{"compound": "non-crystalline In-Zn oxide of metal composition In:Zn = 2:1", "system": "In atom (bonded to 6 O; 2.78 Å from the defect) at an O vacancy (charge +2; the missing O was bonded to 4 In; nearest metals In at 2.3 Å, In at 2.4 Å, In at 2.5 Å, In at 2.8 Å and Zn at 3.4 Å)", "method": "r2SCAN", "remark": "such values missed their lab check, which had only other elements; a learned potential made the glass", "nuclear quadrupole interaction constant C_Q(¹¹⁵In) [MHz]": -182, "asymmetry parameter η of the electric field gradient tensor": 0.41}
{"compound": "gaseous NiClBr", "system": "name: bromochloronickel", "method": "binary-encounter-Bethe (BEB) theory on Hartree-Fock orbitals with an ωB97M-V threshold", "remark": "not checked against measurements", "total electron-impact ionization cross section at 12 eV [Å²]": 0.101, "total electron-impact ionization cross section at 15 eV [Å²]": 1.48}
{"compound": "HfO2", "space_group": "Pca21", "system": "C on O's site next to N on O's site, charge 0, spin 1/2, on the O site with 4 Hf at a mean 2.18 Å and the O site with 4 Hf at a mean 2.18 Å, about C1 symmetry, nucleus: Hf with 6 O at 2.03 to 2.38 Å and 1 C at 2.57 Å, 2.57 Å from the atom with the most spin", "method": "PBEsol on HSE06 geometries", "remark": "the electron may be partly the host's own; the isotropic part lacks core polarization", "¹⁷⁷Hf isotropic hyperfine parameter a_iso [MHz]": 31.9, "¹⁷⁷Hf anisotropic hyperfine parameter b (A∥ = a + 2b) [MHz]": 6.21}
{"compound": "P21/c Hf0.75Zr0.25O2 with 3.12% of the cations replaced by Ti", "system": "stress-free, one quasi-random Hf23Zr8TiO64 cell", "method": "r2SCAN+rVV10", "mean strain-clamped static permittivity, electronic plus ionic": 18.5, "smallest principal static relative permittivity, strain-clamped": 15.0, "intermediate principal value of the clamped static dielectric tensor": 19.4, "highest principal static relative permittivity at constant strain": 21.3}
{"compound": "reaction SiH3Cl* → SiH2Cl* + H* on Si-terminated tetragonal MoSi2(112) precovered with 3.6 (Cp) per nm²", "system": "1.65 nm² cell", "method": "r2SCAN+rVV10//rev-vdW-DF2", "remark": "not checked against measurements; the search may have missed a lower arrangement of the layer", "ΔE_rxn (species adsorbed separately) [eV]": -0.06}
{"compound": "paired Si_Hf and V_O at the 180° DW on (100) in o-HfO2 (Pca2_1)", "system": "with the tetragonal pattern reversed and the polar layers in register, charge 0, defect at (0, 0, 0) and (0.25, -0.25, 0.25) of the non-polar parent's cell, 3-fold O site, one defect per 51 Å² of wall, wall moving with oxygen crossing the cation plane", "method": "r2SCAN+rVV10", "remark": "not checked against measurements", "intrinsic domain-wall motion barrier (no defect) for the same wall area [eV]": 0.097}
{"compound": "diamond (C)", "system": "Ge_C–O_C pair, charge 0, Cs symmetry, atom: the defect's O, with 2 C and 1 Ge as neighbours", "method": "HSE06 at r2SCAN's lattice", "highest local vibrational mode (LVM) frequency with only this atom allowed to move [cm⁻¹]": 905}
{"compound": "WC", "space_group": "P-6m2", "system": "Zn migration by the vacancy mechanism, on C's site, paired with a vacancy of C", "method": "r2SCAN", "remark": "not checked against measurements", "vacancy–solute binding energy, positive for attraction [eV]": 0.44}
{"compound": "zero-bias junction of w-Zn0.67Mg0.33O(0001) with V-terminated VN(111) on both sides", "system": "8 cation planes thick, ordered alloy with zigzag chains of the rarer cation, rock-salt VN strained to fit the film, single domain", "method": "RPBE on r2SCAN+rVV10 geometries", "remark": "not checked against measurements; an electrode reconstructed; an interface reacted; carriers spilled into the film in r2SCAN+rVV10, so barriers and fields reflect a pinned band edge, not the interface", "E_⊥ in the film (normal to the film plane, negative if opposing P) [MV/cm]": 8.4}
{"compound": "CC(O)CCHO + O → CC(O)CCO + OH reaction with all species adsorbed on Ir(100)", "method": "RPBE//rev-vdW-DF2", "remark": "not checked against measurements", "ΔE_rxn (species adsorbed separately) [eV]": -0.15}
{"compound": "reaction Al(CH3)2Cl* → Al(CH3)Cl* + CH3* on Al-terminated θ-CuAl2(001) precovered with 1.1 iPr-amd per nm²", "system": "1.83 nm² cell, iPr-amd: N,N'-diisopropylacetamidinate", "method": "optB88-vdW//rev-vdW-DF2", "remark": "the same calculation in rev-vdW-DF2 missed its lab check on clean surfaces' barriers; the clean surface's cell may differ in width", "difference in gas-referenced transition-state energy between the covered and clean surfaces (covered − clean) [eV]": 0.04}
{"compound": "gas-phase ion-pair formation e⁻ + SeMe(NHtBu) → SeMe⁻ + NHtBu⁺ (rearranged) + e⁻", "method": "ωB97M-V//ωB97X-D3(BJ)", "remark": "not checked against measurements", "thermochemical onset at 0 K [eV]": 5.51}
{"compound": "amorphous InGaZnO4 (cooled at 270 K/ps)", "system": "O atom (neighbours Ga at 2.01 Å (which has 5 O), In at 2.11 Å (5 O), In at 2.17 Å (6 O); 2.05 Å from the defect) at an O vacancy (charge +2; the missing O was bonded to 3 In and 1 Ga; nearest metals In at 2.0 Å, In at 2.2 Å, Ga at 2.8 Å, In at 2.8 Å and In at 3.5 Å), 1 eV broadening, energy scale calibrated to ZnO's measured peak", "method": "LAK with a full core hole on r2SCAN geometries", "remark": "such values missed their lab check; a learned potential made the glass; the structure isn't a minimum in HSE06; includes a lasting rearrangement of the glass", "O K-edge onset energy (σ = 0.25 Mb) [eV]": 530.95, "center of gravity of the O K-edge absorption from 528 to 548 eV [eV]": 538.23, "O K-edge XAS peak position (1st of 3 peaks) [eV]": 532.7, "O K-edge absorption peak energy (2nd of 3 peaks) [eV]": 541.6, "oxygen K-edge NEXAFS peak position (3rd peak out of 3) [eV]": 544.7}
{"compound": "antimony in place of an palladium atom in amorphous Pd80Si20", "system": "mean over sites", "method": "RPBE on r2SCAN geometries", "remark": "not checked against measurements; a learned potential made the glass", "substitutional defect formation energy (bulk Sb and bulk Pd reservoirs) [eV]": 0.35}
{"compound": "the gas-phase ligand exchange TaH3Cp2 + AlCl3 → TaH2Cp2Cl + AlHCl2", "method": "transition-state theory with Eckart tunneling on PW6B95-D3(BJ)//ωB97X-D3(BJ)", "remark": "not checked against measurements; overstated, as the saddle lies below the reactants; the pair may be trapped as a complex", "log₁₀[k_∞(100 °C)/(cm³ molec⁻¹ s⁻¹)]": -16.8, "log₁₀[k_∞(200 °C)/(cm³ molec⁻¹ s⁻¹)]": -15.3, "log₁₀[k_∞(300 °C)/(cm³ molec⁻¹ s⁻¹)]": -14.9, "log₁₀[k_∞(400 °C)/(cm³ molec⁻¹ s⁻¹)]": -14.9}
{"compound": "1,3-cyclohexadiene on the Pt(111) surface", "system": "chd: 1,3-cyclohexadiene", "method": "detailed balance with unit sticking on rev-vdW-DF2", "remark": "this method missed its lab check on binding energies", "lg(k_des/s⁻¹) at T = 200 °C": -6.7, "lg(k_des/s⁻¹) at T = 300 °C": -2.3, "lg(k_des/s⁻¹) at T = 400 °C": 0.8}
{"compound": "TiSi2", "space_group": "Fddd, no. 70", "system": "Be_Si, rich limits set by the pure elements or spontaneous vacancies, ignoring other compounds", "method": "PBEsol on r2SCAN geometries", "remark": "not checked against measurements", "dissolution energy of Be from bulk Be (Ti-rich) [eV]": 0.34, "dissolution energy of Be from bulk Be (Si-rich) [eV]": 1.34}
{"compound": "dimerized Si(100)-(2×1) with one NH2 at the same end of every dimer in the row and one H at the opposite end", "system": "etch step (*Si)2(*SiH)Si(NH2) + HBr(g) → (*Si)2SiBr(NH2) + *SiH2 (HBr breaking the Si-Si dimer bond), 1.18 nm² cell", "method": "r2SCAN+rVV10", "remark": "a proton is already shared or passed in the adsorbed state", "change in zero-point energy from the adsorbed reactant to the transition state [eV]": -0.22, "zero-point energy correction to the adsorption energy prior to reaction [eV]": 0.19}
{"compound": "amorphous In-Zn oxide (In:Zn = 5:1)", "system": "O atom (of a hydroxyl; neighbours Zn at 2.25 Å (which has 4 O), In at 2.25 Å (4 O), In at 2.40 Å (6 O); H at 0.973 Å; 0.97 Å from the defect) at interstitial H (charge -1; as a hydroxyl; nearest metals Zn at 2.5 Å, Zn at 2.7 Å, In at 2.8 Å, In at 2.8 Å and In at 2.9 Å)", "method": "HSE06 on r2SCAN geometries", "remark": "such values missed their lab check; a learned potential made the glass; it may ionize in a larger cell; metals trap two of the electrons, and in HSE06 such forms are almost never as stable as charge +1", "¹⁷O QCC (C_Q) [MHz]": -6.46, "asymmetry parameter η of the electric field gradient tensor": 0.12}
{"compound": "the aqueous cleavage of the Si-O bond of Si(CH3)F2-OSiH3 (a cluster model of a low-k organosilicate) by F⁻", "system": "3 further explicit waters, etchant at 1 mol/L, associative path", "method": "ωB97M-V/C-PCM//B3LYP-D4", "remark": "this method missed its lab check; rough, as its top isn't a saddle", "maximum Gibbs energy rise from the reactants or any minimum to a later transition state at 25 °C [kJ mol⁻¹]": 75.9, "base-10 logarithm of the per-bond Eyring rate in s⁻¹ at 25 °C and an etchant concentration of 1 mol L⁻¹": -0.5}
{"compound": "SiCl4* dissociation to SiCl3* and Cl* on the Ni/Si-terminated NiSi(111) surface at a preadsorbed PF3 coverage of 2.6 nm⁻²", "system": "1.16 nm² cell", "method": "harmonic transition-state theory on r2SCAN+rVV10//rev-vdW-DF2", "remark": "the same calculation in rev-vdW-DF2 missed its lab check on clean surfaces' barriers; may be too fast, as any rise to the separated fragments isn't counted", "base-10 logarithm of the forward reaction rate constant in s⁻¹ at 200 °C": 3.7, "base-10 logarithm of the forward reaction rate constant in s⁻¹ at 300 °C": 5.1, "base-10 logarithm of the forward reaction rate constant in s⁻¹ at 400 °C": 6.1, "log₁₀ of the reaction probability per gas-surface collision at 300 °C, without blocking by the layer": -7.2}
{"compound": "an extra C atom in amorphous TaC", "system": "in one cell, at the highest saddle of the easiest endless path, with nearby atoms C 1.46, Ta 2.01, Ta 2.04, Ta 2.11 Å away", "method": "r2SCAN", "remark": "a learned potential made the glass; no mode is imaginary here, as the unstable one also moves the host", "C vib. freq. (lowest of 3, fixed host) [cm⁻¹]": 240, "median of the three carbon vibration frequencies in the frozen-host approximation [cm⁻¹]": 782, "ω_max of the three C vibrational modes in the frozen-host approximation [cm⁻¹]": 826}
{"compound": "In-Ga-Zn oxide (amorphous, 1:4:1 metal atomic ratio)", "system": "Ga atom (bonded to 5 O at 1.88 to 2.02 Å), defect-free, quenched sample 7", "method": "HSE06 on r2SCAN geometries", "remark": "such values missed their lab check; a learned potential made the glass; the sign means little, as η is near 1", "⁷¹Ga QCC (C_Q) [MHz]": 8.2}
{"compound": "adsorbate-free Mo(110)", "system": "N atom (in C8H24N4Ta; bonded to 2 C and Ta; one of 2 alike) of reacted Ta(NMe2)5 (split into C8H24N4Ta (on Mo) and C2H6N (on Mo)), coverage 0.89 per nm²", "method": "PBEsol ΔSCF on r2SCAN+rVV10 geometries", "remark": "not checked against measurements; other products may be lower; the hole is probably overscreened in this small cell; a charge-transfer final state, so the main line may lie higher", "core-level N 1s binding-energy shift (relative to N bonded to 2 C and Ta in gaseous Ta(NMe2)5, a mean over 5 such atoms, after adding the adsorbate-free surface's work function) [eV]": -0.07}
{"compound": "Ni(acac)2 adsorbed on Al/Ni-terminated NiAl(110) precovered with 3.0 C2H5 per nm²", "system": "1.64 nm² cell, acac: acetylacetonate", "method": "RPBE//rev-vdW-DF2", "remark": "the same calculation in rev-vdW-DF2 missed its lab check on clean surfaces", "E_ads (negative if bound) [eV]": 0.28, "ΔΔE_ads vs. clean surface (positive = weaker binding) [eV]": 0.21}
{"compound": "wurtzite GaN", "system": "Ca_Ga–Mg_Ga pair, charge -1, spin 1/2, about Cs symmetry, nucleus: Ga with 4 N at 1.93 to 1.95 Å, 4.65 Å from the atom with the most spin, mean of 2 alike", "method": "HSE06", "remark": "the isotropic part lacks core polarization", "A_iso(⁶⁹Ga) [MHz]": -0.10, "Ga-69 dipolar hyperfine constant A_dip (A∥ = A_iso + 2A_dip) [MHz]": 2.51}
{"compound": "the gas-phase ligand exchange Nb((CH3)3CN)(N(CH3)2)3 + Al(CH3)2Cl → Nb((CH3)3CN)(N(CH3)2)2Cl + Al(N(CH3)2)(CH3)2", "method": "PBE0-D3(BJ)//ωB97X-D3(BJ)", "remark": "not checked against measurements", "Δ_rH(298 K) [kJ mol⁻¹]": -24.9}
{"compound": "hydroxylated (0001) surface of α-Al2O3 with OH coverages of 5.1 nm⁻² (terminal) and 5.1 nm⁻² (bridging)", "system": "O atom (bonded to H and C, and to Al of the surface; donating an H bond to O) of intact adsorbed EtOH, coverage 0.73 per nm²", "method": "r2SCAN on r2SCAN+rVV10 geometries", "remark": "a bond of the surface opens", "ground-state Bader charge of O [e]": -1.31, "Bader charge on core-ionised O, counting the hole's positive charge [e]": -0.81, "adsorbate's uptake of Bader electrons in response to core ionisation (overstates the charge transfer)": 0.15}
{"compound": "Co interstitial in a-Ta2O5", "system": "charge 0, mean over cells", "method": "PBEsol on r2SCAN geometries", "remark": "not checked against measurements; a learned potential made the glass; charge or spin leaves the guest in some cells; an electronic state is unsure", "E_m for migration 10 Å away from the lowest-energy site [eV]": 1.00}
{"compound": "interstitial H near the interface of Al2O3 on As-terminated GaAs(001)", "system": "8.8 Å into the GaAs from interface 1, the upper As-terminated (001) face of GaAs against Al2O3, bonded to 1 As + 1 Ga at charge +1, bonded to 1 Ga at charge -1, Fermi level at the VBM of GaAs, against H2 molecules", "method": "r2SCAN", "remark": "one site in one model; not checked against measurements", "defect formation energy in charge state +1 [eV]": 0.97, "defect formation energy in charge state 0 [eV]": 1.92, "defect formation energy in charge state -1 [eV]": 2.11}
{"compound": "(10-10) surface of AlN with one NH2 bonded to each outermost aluminum atom and one H to each outermost nitrogen atom", "system": "etch step *Al + *NH + HCl(g) + H2O(g) → *Al-Cl + *NH-H + H2O(g) (HCl splitting its H-Cl bond over Al and NH, with H2O as the proton's relay), 0.93 nm² cell", "method": "HSE06-D3(BJ)//r2SCAN+rVV10", "remark": "not checked against measurements", "ΔE (separated reactants → separated products) [eV]": 1.48}
{"compound": "α-cristobalite SiO2(101) with 4.9 single Si-OH groups per nm²", "system": "reaction O-Ni(iPr-amd)* + H2S → O-Ni(SH)* + HiPr-amd (co-reactant's ligand exchange; following O-H* + Ni(iPr-amd)2 → O-Ni(iPr-amd)* + HiPr-amd; the grafted Ni is bonded to one O and one OH of the surface; iPr-amd = N,N'-diisopropylacetamidinato), 1.63 nm² cell", "method": "HSE06-D3(BJ)//r2SCAN+rVV10", "remark": "r2SCAN+rVV10 missed its lab check on barriers; a lower path may exist; a spin crossing wasn't calculated; the reference surface isn't in its lowest form; the reference surface relaxed to a lower form", "E_a from the adsorbed state [eV]": 0.79, "apparent barrier referenced to separated reactants [eV]": 0.25, "activation energy of the reverse reaction starting from the adsorbed products [eV]": 1.06, "energetic span of the reaction path, desorption included (largest rise from any state to a later one) [eV]": 0.96}